Calculated properties

MoW₂TaN₄ (P3̄m1, No. 164), niobium substituting for tantalum, site fraction 1/4
functional: DFT (PBEsol)
ΔE_sub: -0.18 eV

NbW2Si6 (C2/m), (001) surface, 13.5 Å film
functional: DFT (PBE)
computed energy band gap: 0.00 eV

InTi₂N MAX phase, oxygen substituting for nitrogen, site fraction 1/8
functional: DFT (PBE)
DOS near EF (about ±0.4 eV): 0.525 states/eV per atom

CdMnTe2 (R3m), (11-20) surface, 9.2 Å film
functional: vdW-DF2
remark: not the ground state; doubtful: it includes the strain energy of another functional's geometry
surface energy σ: 0.36 J m⁻²

cattierite (cobalt disulfide), (001) surface plane, 10.8-Å-thick slab
functional: DFT (PBEsol)
surface energy σ: 0.52 J m⁻²

VHfO₄ (P4̄2₁m, No. 113)
functional: MACE-MPA-0 (machine-learned potential)
elastic stiffness constant C44: 89.28 GPa
Poisson's ratio from the Hill-averaged bulk and shear moduli: 0.308
aggregate compressional wave velocity VP: 6.804 km s⁻¹
aggregate shear-wave velocity VS: 3.581 km s⁻¹
Debye temperature (elastic): 527.5 K

MoV₂O₈, titanium substituting for vanadium (site 2 of 2) in a sheet, site fraction 1/6
functional: r2SCAN meta-GGA
remark: doubtful
electron affinity: 8.60 eV

(101) In₂Zn surface (I4/mcm, No. 140), 10.8-Å-thick slab
functional: DFT-LDA
workfunction: 4.22 eV